* Ba2MgGe2O7 (P-421m): r²SCAN density ρ 4.721 g/cm³, mean NN distance 1.925 Å, length of lattice vector a 8.387 Å, c lattice constant 5.563 Å, mean interatomic distance between magnesium and its 4 nearest neighbouring atoms 1.962 Å
* Zr2Si (P-62m): r²SCAN density ρ 5.877 g/cm³, mean NN distance 2.787 Å, length of lattice vector a 7.382 Å, c lattice constant 3.782 Å, mean interatomic distance between zirconium and its 11 nearest neighbouring atoms 3.060 Å [measured: Zr2Si (I4/mcm): density 5.99 g/cm³]
* Ir2Ni10CuAu3 (#47): PBEsol density ρ 13.81 g/cm³, mean NN distance 2.538 Å, length of lattice vector a 5.222 Å, lattice parameter b 5.275 Å, c lattice constant 7.095 Å, mean interatomic distance between copper and its 12 nearest neighbouring atoms 2.549 Å
* FeCu3Sb4Te4 (#6): PBEsol (remark: not the ground state) density ρ 6.247 g/cm³, mean NN distance 2.507 Å, length of lattice vector a 6.042 Å, lattice parameter b 4.262 Å, c lattice constant 12.84 Å, cell angle beta (conventional cell) 90.09 degrees
* Bi2C3N6 (#167): HSE06 density ρ 4.494 g/cm³, mean NN distance 1.431 Å, length of lattice vector a 6.828 Å, c lattice constant 29.54 Å, mean interatomic distance between bismuth and its 6 nearest neighbouring atoms 2.445 Å
* Zr4CoNi (#67): r²SCAN density ρ 7.313 g/cm³, mean NN distance 2.699 Å, length of lattice vector a 5.390 Å, lattice parameter b 9.026 Å, c lattice constant 9.008 Å, mean interatomic distance between zirconium and its 15 nearest neighbouring atoms 3.152 Å
* Cs2AgBiI5Br (I4mm): r²SCAN density ρ 4.967 g/cm³, mean NN distance 3.198 Å, length of lattice vector a 8.576 Å, c lattice constant 11.79 Å, mean interatomic distance between bromine and its 2 nearest neighbouring atoms 2.859 Å, mean interatomic distance between iodine and its 2 nearest neighbouring atoms 3.034 Å
* ZrTiCo2Ge2 (#8): r²SCAN density ρ 7.566 g/cm³, mean NN distance 2.444 Å, mean interatomic distance between titanium and its 14 nearest neighbouring atoms 2.805 Å, mean interatomic distance between zirconium and its 14 nearest neighbouring atoms 2.931 Å
* BaSrNiPtPb6 (#38): r²SCAN density ρ 9.961 g/cm³, mean NN distance 2.842 Å, length of lattice vector a 7.127 Å, lattice parameter b 7.139 Å, c lattice constant 11.28 Å, mean interatomic distance between platinum and its 5 nearest neighbouring atoms 2.762 Å
* ZrMnZnCu3 (#160): PBEsol density ρ 8.116 g/cm³, mean NN distance 2.565 Å, length of lattice vector a 4.888 Å, c lattice constant 11.93 Å, mean interatomic distance between zinc and its 6 nearest neighbouring atoms 2.438 Å, mean interatomic distance between copper and its 6 nearest neighbouring atoms 2.442 Å
* Fe2Co2Pd4AsP3 (#42): r²SCAN density ρ 8.859 g/cm³, mean NN distance 2.241 Å, length of lattice vector a 7.245 Å, lattice parameter b 7.287 Å, c lattice constant 11.69 Å, mean interatomic distance between phosphorus and its 5 nearest neighbouring atoms 2.211 Å
* Ba3Mg6Pt3Ag2Au (#42): PBEsol density ρ 7.291 g/cm³, mean NN distance 2.843 Å, length of lattice vector a 6.220 Å, lattice parameter b 18.70 Å, c lattice constant 12.19 Å, mean interatomic distance between gold and its 5 nearest neighbouring atoms 2.794 Å
* ScRh2Pt2In3 (Cm): r²SCAN density ρ 12.08 g/cm³, mean NN distance 2.789 Å, mean interatomic distance between rhodium and its 8 nearest neighbouring atoms 2.822 Å, mean interatomic distance between platinum and its 8 nearest neighbouring atoms 2.822 Å
* Zn2SnSiN4 (#31): r²SCAN density ρ 5.889 g/cm³, mean NN distance 1.858 Å, length of lattice vector a 6.353 Å, lattice parameter b 5.628 Å, c lattice constant 5.261 Å, mean interatomic distance between silicon and its 4 nearest neighbouring atoms 1.755 Å
* MgCd2CuO4 (Cmmm): r²SCAN density ρ 6.643 g/cm³, mean NN distance 2.068 Å, length of lattice vector a 6.142 Å, lattice parameter b 10.03 Å, c lattice constant 3.058 Å, mean interatomic distance between cadmium and its 6 nearest neighbouring atoms 2.323 Å
* Cs4CuNi3As4 (#1): r²SCAN density ρ 4.842 g/cm³, mean NN distance 2.694 Å, length of lattice vector a 7.206 Å, lattice parameter b 7.910 Å, c lattice constant 7.914 Å, mean interatomic distance between copper and its 5 nearest neighbouring atoms 2.407 Å
* Nb9TeSe5 (Fmm2): r²SCAN+D3(BJ) density ρ 7.592 g/cm³, mean NN distance 2.701 Å, length of lattice vector a 4.812 Å, lattice parameter b 14.47 Å, c lattice constant 17.07 Å, mean interatomic distance between tellurium and its 5 nearest neighbouring atoms 2.880 Å
* Bi4Se4ICl3 (#6): r²SCAN density ρ 6.050 g/cm³, mean NN distance 2.827 Å, length of lattice vector a 7.851 Å, lattice parameter b 4.093 Å, c lattice constant 11.84 Å, cell angle beta (conventional cell) 91.97 degrees
* Sc3Te (#63): r²SCAN density ρ 4.595 g/cm³, mean NN distance 2.940 Å, length of lattice vector a 3.743 Å, lattice parameter b 11.32 Å, c lattice constant 8.952 Å, mean interatomic distance between tellurium and its 8 nearest neighbouring atoms 2.951 Å
* Cu2Au7 (#162): r²SCAN density ρ 16.93 g/cm³, mean NN distance 2.750 Å, length of lattice vector a 4.988 Å, c lattice constant 6.857 Å, mean interatomic distance between copper and its 12 nearest neighbouring atoms 2.813 Å
* LuSc3Ni2Ga2 (I4mm): r²SCAN density ρ 6.624 g/cm³, mean NN distance 2.777 Å, length of lattice vector a 4.604 Å, c lattice constant 13.40 Å, mean interatomic distance between scandium and its 14 nearest neighbouring atoms 3.026 Å, mean interatomic distance between lutetium and its 14 nearest neighbouring atoms 3.073 Å
* Pb4CdTeSSe3 (#6): PBEsol density ρ 8.057 g/cm³, mean NN distance 2.948 Å, length of lattice vector a 7.419 Å, lattice parameter b 4.276 Å, c lattice constant 17.56 Å, cell angle beta (conventional cell) 98.19 degrees
* Sc6Ni3PtCu6 (#174): r²SCAN density ρ 6.637 g/cm³, mean NN distance 2.578 Å, length of lattice vector a 6.524 Å, c lattice constant 6.937 Å, mean interatomic distance between nickel and its 9 nearest neighbouring atoms 2.614 Å, mean interatomic distance between platinum and its 9 nearest neighbouring atoms 2.680 Å
* Hf4Ti8Bi3Sb (#8): r²SCAN density ρ 9.495 g/cm³, mean NN distance 2.860 Å, length of lattice vector a 7.919 Å, lattice parameter b 7.919 Å, c lattice constant 10.48 Å, cell angle beta (conventional cell) 100.9 degrees
* Sc4AlInN6 (#65): HSE06 density ρ 5.066 g/cm³, mean NN distance 2.163 Å, length of lattice vector a 4.468 Å, lattice parameter b 13.34 Å, c lattice constant 4.462 Å, mean interatomic distance between indium and its 6 nearest neighbouring atoms 2.254 Å
* Ag6Ga4Al2Se9S3 (#1): r²SCAN density ρ 5.197 g/cm³, mean NN distance 2.390 Å, length of lattice vector a 5.880 Å, lattice parameter b 5.998 Å, c lattice constant 16.71 Å, mean interatomic distance between selenium and its 4 nearest neighbouring atoms 2.540 Å
* ZrTiV3Ir (#160): r²SCAN density ρ 8.535 g/cm³, mean NN distance 2.691 Å, mean interatomic distance between zirconium and its 16 nearest neighbouring atoms 3.028 Å, mean interatomic distance between titanium and its 16 nearest neighbouring atoms 3.027 Å
* Ta2WSn (#40): r²SCAN density ρ 15.45 g/cm³, mean NN distance 2.684 Å, length of lattice vector a 5.234 Å, lattice parameter b 7.392 Å, c lattice constant 7.385 Å, mean interatomic distance between tungsten and its 14 nearest neighbouring atoms 3.038 Å
* V12AlGaN2 (#148): r²SCAN density ρ 6.048 g/cm³, mean NN distance 2.059 Å, length of lattice vector a 7.253 Å, c lattice constant 13.31 Å, mean interatomic distance between gallium and its 12 nearest neighbouring atoms 2.661 Å, mean interatomic distance between aluminum and its 12 nearest neighbouring atoms 2.716 Å
* Mg4TaNbO9 (#158): HSE06 density ρ 5.316 g/cm³, mean NN distance 1.958 Å, length of lattice vector a 5.151 Å, c lattice constant 14.01 Å, mean interatomic distance between tantalum and its 6 nearest neighbouring atoms 2.001 Å, mean interatomic distance between niobium and its 6 nearest neighbouring atoms 2.004 Å
* CuAuAgZn4 (P2/m): r²SCAN density ρ 9.608 g/cm³, mean NN distance 2.524 Å, length of lattice vector a 7.321 Å, lattice parameter b 4.276 Å, c lattice constant 7.456 Å, cell angle beta (conventional cell) 111.1 degrees
* Mn6AlGa (P4/mmm): PBEsol density ρ 7.852 g/cm³, mean NN distance 2.446 Å, mean interatomic distance between gallium and its 12 nearest neighbouring atoms 2.571 Å, mean interatomic distance between aluminum and its 12 nearest neighbouring atoms 2.573 Å